Calculated properties

r2SCAN gives ScTaO4 (scandium tantalate) (space group #31) a calculated band gap Eg of 4.65 eV.
HSE06 gives the (11-20) surface of RaCd2As2 (space group P-3m1) (4.5 Å film) a calculated band gap Eg of 1.39 eV.
HSE06 gives the (10-10) surface of Y3PdAl5 (space group P-62m) (18.1 Å film) a calculated band gap Eg of 0.00 eV.
HISS predicts that the (010) face of AlCdCuS3 (space group #8) (thickness t = 3.8 Å) has a calculated band gap Eg of 3.47 eV.
r2SCAN predicts that a (001) film of Fe5GeNi6 (with a thickness of about 10 Å, orientation given in the ordered crystal's own axes) has a calculated band gap Eg of 0.00 eV.
HSE03 gives LaNi2SbC (space group Cmcm) a calculated band gap Eg of 0.00 eV.
TPSS predicts that Cs2Li2SSe (space group #2) has a calculated band gap Eg of 2.40 eV.
HSE06 gives the (101) face of PdTi4 (space group #139) (thickness t = 9.1 Å) a calculated band gap Eg of 0.00 eV.
MS-PBEl gives Cu2CoGeO5 (space group C2/m) a calculated band gap Eg of 0.00 eV.
HSE06 gives a (001) film of InI2 (about 11 Å thick) a calculated band gap Eg of 2.49 eV.
PBEsol predicts that Ge2Mo2Si8W3 (space group #12) has a calculated band gap Eg of 0.00 eV.
HSE06 gives the (110) face of Ba3N2OZn (space group #123) (thickness t = 11.5 Å) a calculated band gap Eg of 1.34 eV.